Crystal	Symmetry	System	Functional	Remark	Result
cyclo[C(CHCH)CH(O)CHCHCH] adsorbed on Rh(100)	-	-	r2SCAN+rVV10//rev-vdW-DF2	the same calculation in rev-vdW-DF2 missed its lab check	ΔE_f (vs. CH₄(g), H₂O(g), H₂(g)) 6.86 eV
an adlayer of atomic Zr on Al-terminated D023-ZrAl3(110)	-	1.47 nm² cell	rev-vdW-DF2	lies above a mixture of thinner and denser layers in rev-vdW-DF2	φ (coverage 2.7 nm⁻²) 3.50 eV; mean net charge per adsorbate from Bader analysis, coverage 2.7 per nm² 0.45 e; φ (coverage 4.1 nm⁻²) 3.54 eV; mean net charge per adsorbate from Bader analysis, coverage 4.1 per nm² 0.41 e; φ (coverage 5.4 nm⁻²) 3.59 eV; mean net charge per adsorbate from Bader analysis, coverage 5.4 per nm² 0.38 e
amorphous In-Ga-Zn-O (In:Ga:Zn = 1:1:2)	-	Zn atom (neighbours O at 1.90, 1.94 and 2.05 Å; H at 1.68 Å; nearest metal Zn at 2.74 Å; 1.68 Å from the defect) at an O vacancy holding two H (charge +2; as one H on metal and a hydroxyl; the missing O was bonded to 1 In, 1 Ga and 2 Zn; nearest metals Zn at 2.0 Å, Zn at 2.0 Å, In at 2.2 Å, Ga at 2.4 Å and Zn at 3.4 Å)	r2SCAN meta-GGA	not checked against measurements; a learned potential made the glass; without the cell's charged background, about 0.2 eV higher per unit of positive charge; with the core hole its sign may differ	Zn 1s binding energy shift in the initial-state approximation, relative to the Zn mean in the pristine film 1.00 eV; Zn 1s BE shift (initial state only, same atom, defective minus pristine) 0.91 eV
intermediate in H₃O⁺-mediated acid hydrolysis of the Si-O bond of Si(OH)F₂-OSiH₃, a SiO₂ cluster model, in aqueous solution	-	no further explicit waters, etchant at 1 mol/L, associative path; at this point: adduct	ωB97M-V/SMD//B3LYP-D4	-	Wiberg bond order between the central Si and the leaving O 0.44; central Si atomic charge (IAO) 2.04 e; IAO charge q(O) of the leaving atom -0.80 e
diamond (Fd-3m structure) in which tellurium substitutes for 1.56% of the carbon atoms (2.8×10²¹ impurities per cubic centimeter)	-	regular array of uncharged dopant atoms, r2SCAN-optimized cell of the undoped host, site point group 3m, spin-orbit effects omitted	r2SCAN meta-GGA	not checked against measurements; another form is close in energy, and other methods may prefer it; the conduction band edge is ill-defined	energy shift on doping of the lowest component of the split conduction band minimum -0.846 eV; spectral weight of the lowest level of the split conduction band edge 32 %; dopant-induced shift of the second-lowest CBM sublevel -0.163 eV; spectral weight (split conduction band edge, 2nd-lowest level) 47 %; doping-induced shift of the third-lowest sublevel of the split conduction band edge 0.203 eV; spectral weight of level 3 (third-lowest in energy) of the split conduction band edge 14 %
amorphous In-Ga oxide (In:Ga = 1:2)	-	O atom (neighbours Ga at 1.83 Å (which has 4 O), In at 2.04 Å (5 O), In at 2.12 Å (5 O); 2.56 Å from the defect) at interstitial H (charge -1; as H on metal; nearest metals Ga at 1.7 Å, In at 1.9 Å, Ga at 3.1 Å, Ga at 3.2 Å and In at 3.2 Å)	LAK on r2SCAN geometries	such values missed their lab check; a learned potential made the glass; usually not the lowest form at this charge; includes a lasting rearrangement of the glass	¹⁷O quadrupole coupling constant (C_Q) 5.11 MHz; EFG asymmetry parameter η 0.36
reaction Ni(iPr-amd)2* → Ni(iPr-amd)* + iPr-amd* on Al/Ni-terminated NiAl(110) precovered with 3.0 C2H5 per nm²	-	1.64 nm² cell, iPr-amd: N,N'-diisopropylacetamidinate	rev-vdW-DF2	this method missed its lab check on clean surfaces' barriers; the surface itself rearranges; the clean surface was searched harder than the layer; DFT didn't follow the whole path; it binds differently on the clean surface	ΔE_a,app (covered − clean), with gas-phase reference states 0.92 eV
the (11-21)[1-100] symmetric tilt grain boundary in hcp Ru	-	pulled along its normal at 0 K with the lateral lattice held, 40-site bicrystal 4.7 Å across at its narrowest with boundaries 13 Å apart, 450 eV cutoff, strain counted from the clean bicrystal's length, tension positive	DFT (PBEsol)	-	axial stress at an applied strain of 0% 0.1 GPa; axial stress at an applied strain of 3% 15.5 GPa; axial stress at an applied strain of 6% 26.9 GPa; axial stress at an applied strain of 9% 34.6 GPa; axial stress at an applied strain of 12% 38.1 GPa; axial stress at an applied strain of 12.75% 38.0 GPa
silicon carbodiimide nitride (Si₂CN₄)	No. 41	interstitial tungsten (Wᵢ)	r2SCAN meta-GGA	the spin is unsure; a lower state may be missing	local magnetic moment on the W atom in charge state +3, within its PAW sphere 0.94 μB; local magnetic moment on the W atom in charge state +1, within its PAW sphere 0.75 μB; local magnetic moment on the W atom in charge state -1, within its PAW sphere 0.74 μB; local magnetic moment on the W atom in charge state -3, within its PAW sphere 0.67 μB
fluorinated (101̄0)-oriented wurtzite ZnO, fluorine areal density 11.9×10¹⁴ cm⁻²	-	ligand transfer F* + B(OCH3)3 → OCH3* + BF(OCH3)2, which hands OCH3 to a top Zn atom (originally bonded to 4 F and 1 O), surface area of 1.34 nm² per cell	HSE06-D3(BJ)//r2SCAN+rVV10	r2SCAN+rVV10 missed its lab check on barriers; a higher saddle may lie on the way; a lower path may exist; the surface is metastable, as it has a lower form	ΔE‡ relative to the adsorbed state 0.91 eV; overall barrier including desorption (largest rise from any state to a later one) 1.06 eV
Ni(cyclo[CCHCHCHCH])(NO)* → Ni(NO)* + cyclo[CCHCHCHCH]* on Al-terminated Ni₂Al₃(101̄1)	-	-	RPBE//rev-vdW-DF2	the surface itself rearranges; a lower path, on which other bonds change too, may exist; DFT didn't follow the whole path	E_TS − E_IS, with the adsorbed reactant as initial state 1.52 eV
α-quartz SiO2	P3221	Ge on Si's site next to interstitial Cu, charge +1, atom: O with 1 Si at 1.66 Å, 1 Ge at 1.79 Å and 1 Cu at 1.92 Å, 1.8 Å from the defect	r2SCAN meta-GGA	-	ground-state q_Bader(O) -1.44 e; change in O Bader charge relative to the perfect crystal 0.19 e